| crystal | space group | system | method | remark | principal ¹¹⁵In hyperfine value (smallest in size) [MHz] | principal ¹¹⁵In hyperfine value (middle in size) [MHz] | principal ¹¹⁵In hyperfine value (largest in size) [MHz] |
|---|---|---|---|---|---|---|---|
| bixbyite indium oxide | - | Ga-F pair (Ga(In)–F(i)), charge 0, spin 1/2, on the In site with 6 O at a mean 2.18 Å, about C1 symmetry, nucleus: In with 6 O at 2.13 to 2.24 Å, 4.47 Å from the atom with the most spin | HSE | the isotropic part lacks core polarization | -20.6 | -27.6 | -27.9 |
| zinc-blende indium phosphide | F-43m | S-vacancy pair (S(P)–V(P)), charge +1, spin 1/2, about C1 symmetry, nucleus: In with 4 P at 2.55 to 2.56 Å, 4.23 Å from the atom with the most spin | HSE | this charge is never the stable one; the isotropic part lacks core polarization | 108 | 110 | 130 |